Calculated properties

| compound | system | theory | remark | result |
|---|---|---|---|---|
| a-Al2O3 slab with 7.2 surface OH per nm² | imidazole adsorbed, 1.11 nm² of surface per supercell | transition-state theory on ωB97M-V//r2SCAN+rVV10 | not checked against measurements; one patch of a glass that a learned potential made; the slab has a lower form | Arrhenius activation energy of molecular desorption (250 °C) 1.46 eV; log10 of the rate constant of molecular desorption in s⁻¹ (150 °C) -0.1; log10 of the rate constant of molecular desorption in s⁻¹ (250 °C) 3.2; log10 of the rate constant of molecular desorption in s⁻¹ (350 °C) 5.5; log10 of the rate constant of molecular desorption in s⁻¹ (450 °C) 7.1 |
| a-SiO2 slab with 4.1 surface OH per nm² | 1-hexene adsorbed, 1.45 nm² of surface per supercell | transition-state theory on ωB97M-V//r2SCAN+rVV10 | not checked against measurements; one patch of a glass that a learned potential made; the slab has a lower form | Arrhenius activation energy of molecular desorption (250 °C) 0.74 eV; log10 of the rate constant of molecular desorption in s⁻¹ (150 °C) 8.5; log10 of the rate constant of molecular desorption in s⁻¹ (250 °C) 10.2; log10 of the rate constant of molecular desorption in s⁻¹ (350 °C) 11.4; log10 of the rate constant of molecular desorption in s⁻¹ (450 °C) 12.1 |
| clean TiN(100) | (benzene)(1,3-cyclohexadiene)ruthenium adsorbed on a full inhibitor layer of acetic acid (bound by AcOH → C2H3O2* + ½ H2; 5.6 per nm²), less one molecule per cell,, 1.78 nm² of surface per supercell | transition-state theory on rev-vdW-DF2//r2SCAN+rVV10 | not checked against measurements; its electronic state is in doubt; with estimated vibrations | Arrhenius activation energy of molecular desorption (250 °C) 0.77 eV; log10 of the rate constant of molecular desorption in s⁻¹ (150 °C) 8.7; log10 of the rate constant of molecular desorption in s⁻¹ (250 °C) 10.5; log10 of the rate constant of molecular desorption in s⁻¹ (350 °C) 11.6 |
| clean (0001) facet of Ru | HfCl4 adsorbed on a full inhibitor layer of benzaldehyde (bound by benzaldehyde → C7H5O* + ½ H2; 2.5 per nm²), less one molecule per cell,, 1.57 nm² of surface per supercell | transition-state theory on r2SCAN+rVV10 | not checked against measurements; with estimated vibrations | Arrhenius activation energy of molecular desorption (250 °C) 1.57 eV; log10 of the prefactor of molecular desorption in s⁻¹ (250 °C) 17.6; log10 of the rate constant of molecular desorption in s⁻¹ (150 °C) -1.1; log10 of the rate constant of molecular desorption in s⁻¹ (250 °C) 2.4; log10 of the rate constant of molecular desorption in s⁻¹ (350 °C) 4.9 |
| clean (110) facet of W | SiH2I2 adsorbed on a full inhibitor layer of aniline (bound by aniline → C6H6N* + ½ H2; 2.0 per nm²), 1.48 nm² of surface per supercell | transition-state theory on r2SCAN+rVV10 | not checked against measurements; with estimated vibrations | Arrhenius activation energy of molecular desorption (400 °C) 3.15 eV; log10 of the prefactor of molecular desorption in s⁻¹ (400 °C) 17.3; log10 of the rate constant of molecular desorption in s⁻¹ (250 °C) -13.1; log10 of the rate constant of molecular desorption in s⁻¹ (400 °C) -6.3; log10 of the rate constant of molecular desorption in s⁻¹ (550 °C) -2.0 |
| non-crystalline Si3N4 with 4.3 surface NH2 and 4.3 surface NH per square nanometer | TiCl4 adsorbed on a full inhibitor layer of acetic acid (bound by AcOH + NH2* → C2H3O2* + NH3; 4.3 per nm²), less one molecule per cell,, 1.16 nm² of surface per supercell | transition-state theory on r2SCAN+rVV10 | not checked against measurements; one patch of a glass that a learned potential made; the slab has a lower form; with estimated vibrations | Arrhenius activation energy of molecular desorption (250 °C) 1.46 eV; log10 of the prefactor of molecular desorption in s⁻¹ (250 °C) 17.4; log10 of the rate constant of molecular desorption in s⁻¹ (150 °C) 0.0; log10 of the rate constant of molecular desorption in s⁻¹ (250 °C) 3.3; log10 of the rate constant of molecular desorption in s⁻¹ (350 °C) 5.6 |
| a-HfO2 slab with 6.7 surface OH per nm² | tricarbonyl(trimethylenemethane)ruthenium adsorbed on a full inhibitor layer of (dimethylamino)trimethylsilane (bound by SiMe3(NMe2) + H* → SiC3H9* + C2H7N; 2.5 per nm²), 1.19 nm² of surface per supercell | transition-state theory on optB88-vdW//r2SCAN+rVV10 | not checked against measurements; one patch of a glass that a learned potential made; with estimated vibrations | Arrhenius activation energy of molecular desorption (250 °C) 0.79 eV; log10 of the rate constant of molecular desorption in s⁻¹ (150 °C) 8.2; log10 of the rate constant of molecular desorption in s⁻¹ (250 °C) 10.0; log10 of the rate constant of molecular desorption in s⁻¹ (350 °C) 11.2 |
| clean (110) facet of Mo | MoO2Cl2 adsorbed on a full inhibitor layer of benzaldehyde (bound by benzaldehyde → C7H5O* + ½ H2; 2.0 per nm²), 1.54 nm² of surface per supercell | transition-state theory on r2SCAN+rVV10 | not checked against measurements; with estimated vibrations | Arrhenius activation energy of molecular desorption (400 °C) 2.62 eV; log10 of the prefactor of molecular desorption in s⁻¹ (400 °C) 18.2; log10 of the rate constant of molecular desorption in s⁻¹ (250 °C) -7.1; log10 of the rate constant of molecular desorption in s⁻¹ (400 °C) -1.4; log10 of the rate constant of molecular desorption in s⁻¹ (550 °C) 2.1 |
| clean (111) facet of Cu | thiophene adsorbed, 0.88 nm² of surface per supercell | transition-state theory on optB88-vdW//r2SCAN+rVV10 | not checked against measurements | Arrhenius activation energy of molecular desorption (250 °C) 0.54 eV; log10 of the rate constant of molecular desorption in s⁻¹ (150 °C) 9.4; log10 of the rate constant of molecular desorption in s⁻¹ (250 °C) 10.6; log10 of the rate constant of molecular desorption in s⁻¹ (350 °C) 11.4; log10 of the rate constant of molecular desorption in s⁻¹ (450 °C) 12.0 |